r2SCAN+D4 predicts that a v_As (q = 0) center (site 4 of 5) in As5 Ga3 In4 P2 (space group R3m, rhombohedral) (42-site supercell, all Δμ = 0 relative to the elemental phases) (remark: doubtful: it includes the strain energy of another functional's geometry) has a formation energy E_f of 2.60 eV.

HSE06 gives a (100)-oriented surface of Au1 Hf1 Nb1 (space group P4/nmm, tetragonal) (d_slab = 3.4 Å) (remark: doubtful: it includes the strain energy of another functional's geometry) a surface energy per unit area of 2.10 J/m2.

r²SCAN gives Cd3InAlO6 (space group R3m) a unit-cell parameter a of 3.407 angstrom and a c-axis length of 44.82 angstrom.

PBEsol gives a (001)-oriented surface of Si6 Ta1 Ti2 (space group C222, orthorhombic) (d_slab = 13.1 Å) a density of states within about 0.2 eV of the Fermi energy of 0.533 states/eV per atom.

LDA predicts that Al6 Ba1 Rh1 (space group P4/mmm, tetragonal) has a density of states within about 0.4 eV of the Fermi energy of 0.386 states/eV per atom.

GAM predicts that a sheet of BiSb2GaSe6 (remark: doubtful) has a VBM depth below vacuum of 5.18 eV.

PET-OMat-S (machine-learned potential) predicts that Al5 Co2 Cu1 Pt1 Ru1 (space group Cm, monoclinic) has an aggregate shear-wave velocity VS of 3.091 km s⁻¹ and a Debye temperature (elastic) of 424.8 K.

vdW-DF-cx predicts that an isolated sheet of ordered Hf0.5Ti0.5VSe4 (space group C2/m, monoclinic) (layer number N = 1) (remark: doubtful: it includes the strain energy of another functional's geometry) has a formation enthalpy of -0.90 eV atom⁻¹.

r2SCAN+SOC predicts that Zr6VSb2 (space group P31m) has a density of states within about 0.4 eV of the Fermi energy of 0.816 states/eV per atom.

r²SCAN predicts that Si substituting for Sb in BaInSb (space group Pnma) (1 in 8) has a unit-cell parameter a of 8.377 angstrom, a unit-cell parameter b of 5.169 angstrom, a c-axis length of 10.08 angstrom, an average bond length at the dopant site (2 nearest neighbors) of 2.691 angstrom and a lattice volume change on a per-atom basis of -1.994 %.

SevenNet-0 (machine-learned potential) predicts that Cu5Ge (space group C2/m) has a formation enthalpy of -0.01 eV atom⁻¹.

SOGGA11 predicts that Ga substituting for B in AlB2-type ScB2 (space group P6/mmm) (1 in 16) has a substitution energy E_sub of 2.28 eV.

r2SCAN+SOC predicts that the (110) surface of Heusler YCu2In (space group Fm-3m) (9.2 Å film) (remark: doubtful: the cells may differ in a second way, such as a distortion that only some of them made, so their differences needn't come from the stated change) has a density of states within about 0.2 eV of the Fermi energy of 0.535 states/eV per atom.

rVV10 gives an isolated sheet of Cl6 Li2 Te1 (space group P-31m, trigonal) (layer number N = 1) a cleaving energy of 0.22 J/m2.

SevenNet-l3i5 (machine-learned potential) predicts that Hf2 N2 Se1 (space group Immm, orthorhombic) has a bulk elastic modulus of 109 GPa.

LDA predicts that a Ca_Zr center in monoclinic ZrO2 (1/8 substitution) (remark: doubtful: it includes the strain energy of another functional's geometry) has a substitution energy E_sub of 6.85 eV.

HSE06 gives Hg substituting for Cd in BeCd2O3 (space group Cmc21) (1 in 16) a unit-cell parameter a of 10.06 angstrom, a unit-cell parameter b of 5.761 angstrom, a c-axis length of 5.006 angstrom, an average bond length at the dopant site (4 nearest neighbors) of 2.270 angstrom and a lattice volume change on a per-atom basis of 0.279 %.

r2SCAN+rVV10 gives Ge1 Pb3 Se4 (space group C2/m, monoclinic) a formation enthalpy of -0.38 eV atom⁻¹.

r2SCAN+rVV10 gives a Pt_Mn center (5-fold site) in eta-Mn3N2 (1/24 substitution) a density of states within about 0.4 eV of the Fermi energy of 0.281 states/eV per atom, a spin polarization near the Fermi level of 14.08 %, a total spin magnetic moment of the cell of 5.078 μB and a largest local spin magnetic moment μ_spin of 3.847 μB.

r2SCAN+SOC gives Nb5Rh (space group P2/m) a mean atomic volume of 17.2 Å^3/atom.

PET-OMat-S (machine-learned potential) predicts that a neutral Ni vacancy in Y3Co7Ni2 (space group C2/m) (36-atom cell, from the pure elements) has a formation energy E_f of 1.24 eV.

HSEsol gives the (10-10) surface of TiRhP (space group P-62m) (21.5 Å film) a vacuum work function of 3.74 eV.

HSE06 predicts that the (100) surface of Sn2SiGe3 (space group I-4m2) (8.4 Å film, hydrogen-capped) has a calculated E_gap of 1.23 eV.

MACE-MPA-0 (machine-learned potential) predicts that Al1 Ba2 P1 Si1 (space group P2_1/m, monoclinic) has a G_VRH of 13.68 GPa, an E_Hill of 36.52 GPa, a Poisson's ratio (Hill) of 0.335, a polycrystalline longitudinal sound velocity of 3.873 km s⁻¹, an aggregate shear-wave velocity VS of 1.931 km s⁻¹ and a Debye temperature (elastic) of 201.8 K.

PET-OMat-S (machine-learned potential) gives a Cu_Ni center in Mg1 Ni4 Ti1 (space group F-43m, cubic) (1/16 substitution) a substitution energy E_sub of 0.39 eV.

r²SCAN predicts that the (11-20) surface of BaPt (space group P63/mmc) (10.0 Å film) has a nearest-neighbor distance averaged over all atoms of 2.889 angstrom, a geometric slab thickness excluding atomic radii of 7.847 angstrom and a shortest nearest-neighbor distance of 2.731 angstrom.

HSEsol gives B2 In3 Rh6 Sn2 (space group P-62m, hexagonal) a density of states within about 0.4 eV of the Fermi energy of 0.273 states/eV per atom.

MACE-MPA-0 (machine-learned potential) gives Ge1 Ir1 Sr2 (space group Amm2, orthorhombic) a bulk elastic modulus of 40 GPa.

LDA gives a (100)-oriented surface of Ca4 N1 Sb2 (space group I4/mmm, tetragonal) (d_slab = 7.1 Å) a density of states within about 0.2 eV of the Fermi energy of 0.674 states/eV per atom.

vdW-DF2 gives Cr2Ga2SeS5 (space group Cm) a directionally averaged hole effective mass (harmonic mean) of 2.595 m_0, a largest local spin magnetic moment μ_spin of 2.919 μB and a mixing enthalpy with respect to Cmc21 CrGaSe3 and Cmc21 CrGaS3 of 5.492 meV per atom.

AM05 predicts that a Sb_Zr center in Si1 Zr2 (space group I4/mcm, tetragonal) (1/16 substitution) (remark: doubtful: it includes the strain energy of another functional's geometry) has a substitution energy E_sub of 1.25 eV.

r²SCAN gives B1 Br1 Cl4 La4 (space group C2/m, monoclinic) a density of states within about 0.2 eV of the Fermi energy of 0.440 states/eV per atom.